1. TiN(111), with a full layer of NH in the places of the next N, reaction N-H* + GaMe3 → N-GaMe2* + CH4 (first ligand exchange), 0.93 nm² cell: transition-state theory on r2SCAN+rVV10 (remark: this method missed its lab check on barriers) log10 of the surface reaction rate constant in s⁻¹, starting from the adsorbed state, at 100 °C 0.7, log10 of the surface reaction rate constant in s⁻¹, starting from the adsorbed state, at 200 °C 3.3, log10 of the surface reaction rate constant in s⁻¹, starting from the adsorbed state, at 300 °C 4.9, log10 of the surface reaction rate constant in s⁻¹, starting from the adsorbed state, at 400 °C 6.0
2. amorphous SiO2 with a surface OH density of 4.1 nm⁻², reaction (O)2SiHCl* + H2O → (O)2SiH(OH)* + HCl (co-reactant's ligand exchange; following O-H* + SiHCl3 → O-SiHCl2* + HCl and then O-H* + O-SiHCl2* → (O)2SiHCl* + HCl; the grafted Si is bonded to two O of the surface), cell area 1.45 nm²: transition-state theory on RPBE//r2SCAN+rVV10 (remark: r2SCAN+rVV10 missed its lab check on barriers; one patch of a glass that a learned potential made; the saddle may be that of another motion) base-10 logarithm of the forward reaction rate constant (s⁻¹) from the adsorbed complex at 300 °C 1.2, base-10 logarithm of the forward reaction rate constant (s⁻¹) from the adsorbed complex at 400 °C 2.5
3. hydrogen-passivated silicon (001) surface with 2×1 periodicity, reaction SiCl4(g) + H* → SiCl3* + HCl(g) (exchange with a surface group; the two bonds swap partners) at a surface Si atom, 2.36 nm² supercell: transition-state theory on ωB97M-V//r2SCAN+rVV10 with a CCSD(T) cluster correction (remark: not checked against measurements; another reaction may be faster) log10 of the surface reaction rate constant in s⁻¹, starting from the adsorbed state, at 800 °C 2.7, log10 of the surface reaction rate constant in s⁻¹, starting from the adsorbed state, at 1000 °C 4.3
4. Ge(111), with one H on each top Ge atom, etch step (*Ge)GeCl3 → *GeCl + GeCl2(g) (GeCl2 leaving), 1.25 nm² cell: transition-state theory on HSE06-D3(BJ)//r2SCAN+rVV10 with a ωB97M-V cluster correction (remark: r2SCAN+rVV10 missed its lab check on barriers) log10 of the first-order rate constant (s⁻¹) for crossing the reaction barrier at 25 °C -7.8, log10 of the first-order rate constant (s⁻¹) for crossing the reaction barrier at 250 °C 1.1, log10 of the first-order rate constant (s⁻¹) for crossing the reaction barrier at 600 °C 5.8
5. bare bixbyite In2O3(111), ligand transfer O* + TaF5 → O-TaF4* + F*, which hands F to a top In atom (originally bonded to 5 O), 1.78 nm² cell: transition-state theory on HSE06-D3(BJ)//r2SCAN+rVV10 (remark: not checked against measurements; a higher saddle may lie on the way; the barrier may be largely the molecule's release from another site; the ligand ends on another atom) log10 of the surface reaction rate constant in s⁻¹ at 150 °C, from the adsorbed state -0.6, log10 of the surface reaction rate constant in s⁻¹ at 250 °C, from the adsorbed state 2.1, log10 of the surface reaction rate constant in s⁻¹ at 350 °C, from the adsorbed state 3.9
6. clean InP(110) slab, reaction Zn(C2H5)2(g) → ZnC2H5* + C2H5* (dissociative adsorption; ZnC2H5 goes to the P atom and C2H5 to the In atom) at two top atoms that face each other across a trough (bare In and bare P), cell area 1.47 nm²: transition-state theory on HSE06-D3(BJ)//r2SCAN+rVV10 (remark: r2SCAN+rVV10 missed its lab check on barriers) base-10 logarithm of the forward reaction rate constant (s⁻¹) from the adsorbed complex at 400 °C 11.6, base-10 logarithm of the forward reaction rate constant (s⁻¹) from the adsorbed complex at 550 °C 11.9, base-10 logarithm of the forward reaction rate constant (s⁻¹) from the adsorbed complex at 700 °C 12.1
7. Si0.5Ge0.5(100)-(2×1):H (one H per dimer atom), etch step (*Ge)(*GeH)(*Si)Si(OH) + H2O(g) → (*Ge)(*Si)Si(OH)2 + *GeH2 (H2O breaking the Si-Ge dimer bond), silicon atom with starting bonds of 1.66 Å to oxygen, 2.36 Å to silicon and 2.40 and 2.46 Å to germanium, losing the 2.46 Å bond, 1.22 nm² simulation cell: transition-state theory on rev-vdW-DF2//r2SCAN+rVV10 (remark: r2SCAN+rVV10 missed its lab check on barriers; one random arrangement of the alloy) log10 k (k in s⁻¹, reaction from the adsorbed state, 25 °C) -7.1, log10 k (k in s⁻¹, reaction from the adsorbed state, 250 °C) 1.1, log10 k (k in s⁻¹, reaction from the adsorbed state, 600 °C) 5.5
8. amorphous Al2O3 with 7.2 OH/nm², reaction O-H* + ZnEt2 → O-ZnEt* + C2H6 (first ligand exchange), 1.11 nm² supercell: transition-state theory on ωB97M-V//r2SCAN+rVV10 (remark: r2SCAN+rVV10 missed its lab check on barriers; one patch of a glass that a learned potential made) log10 of the surface reaction rate constant in s⁻¹, starting from the adsorbed state, at 100 °C 6.2, log10 of the surface reaction rate constant in s⁻¹, starting from the adsorbed state, at 200 °C 7.5, log10 of the surface reaction rate constant in s⁻¹, starting from the adsorbed state, at 300 °C 8.3, log10 of the surface reaction rate constant in s⁻¹, starting from the adsorbed state, at 400 °C 8.9
9. bare Ag(111), etch step CCl4(g) → CCl3 (on 1 Ag) + Cl (on 3 Ag) (CCl4 breaking its C-Cl bond), 1.15 nm² cell: transition-state theory on r2SCAN+rVV10 (remark: not checked against measurements) log10 of the surface reaction rate constant in s⁻¹ at 25 °C, from the adsorbed state 10.2, log10 of the surface reaction rate constant in s⁻¹ at 250 °C, from the adsorbed state 11.4, log10 of the surface reaction rate constant in s⁻¹ at 600 °C, from the adsorbed state 12.1
10. fluorinated w-ZnO(10-10) (11.9 F/nm²), ligand transfer F* + HfCl4 → Cl* + HfFCl3, which hands Cl to a top Zn atom (originally bonded to 4 F and 1 O), 1.34 nm² supercell: transition-state theory on ωB97M-V//r2SCAN+rVV10 (remark: r2SCAN+rVV10 missed its lab check on barriers; a higher saddle may lie on the way; the products lie above the transition state; the saddle may be that of another motion; the surface is metastable, as it has a lower form) log10 of the surface reaction rate constant in s⁻¹ at 150 °C, from the adsorbed state 6.8, log10 of the surface reaction rate constant in s⁻¹ at 250 °C, from the adsorbed state 8.0, log10 of the surface reaction rate constant in s⁻¹ at 350 °C, from the adsorbed state 8.8
11. β-Si3N4(0001) with 6.0 NH2 and 6.0 NH per nm², etch step (*N)2(*NH)Si(NH2) + HF(g) + HF(g) → (*N)2(*NH)SiF + HF(g) + NH3(g) (HF replacing NH2, with a second HF as the proton's relay), 1.50 nm² cell: transition-state theory on HSE06-D3(BJ)//r2SCAN+rVV10 (remark: r2SCAN+rVV10 missed its lab check on barriers; a higher saddle may lie on the way; the saddle covers only a later part of the step) log10 of the surface reaction rate constant in s⁻¹ at 25 °C, from the adsorbed state -8.3, log10 of the surface reaction rate constant in s⁻¹ at 250 °C, from the adsorbed state 0.7, log10 of the surface reaction rate constant in s⁻¹ at 600 °C, from the adsorbed state 5.6